DFT results

hybrid DFT (HSE06) predicts that triclinic Au2SbAsS4 (#1) (-1% isotropic strain within the (010) plane) has a calculated VBM–CBM gap of 1.73 eV.
DFT (r2SCAN) gives K2Li4LaAcAs4 (C2/m) (+1% biaxial strain in the (001) plane) a volume of 25.8 Å^3/atom.